RPBE predicts that copper diffusion along the (112̄1)[11̄00] symmetric tilt grain boundary in hexagonal close-packed ruthenium (remark: the same calculation in r2SCAN missed its lab check) has an Em of the substitutional Cu–Ru vacancy pair along [11̄00] of 1.27 eV and an Em of the substitutional Cu–Ru vacancy pair along [112̄6̄] of 1.27 eV.